Calculated properties

[Tersoff (force field)] Ge3Si7 (space group #160), -0.75% equibiaxial strain in (0001): lowest optical phonon at the zone centre (negative if imaginary) = 71.06 cm⁻¹
[HSE06+D3(BJ)] Au2H2SeS (space group Cm) (remark: doubtful: the cell and its end members may not have kept one structure): energy of mixing from AuHS and AuHSe in the Aem2 structure = 1.210 meV/atom
[PBEsol] NiRhAl2 (space group #225): bulk modulus = 189 GPa
[r2SCAN] BaTiAs2 (space group #194), +3.6% equibiaxial strain in (0001) (remark: without LO-TO splitting): highest zone-center phonon frequency = 236 cm⁻¹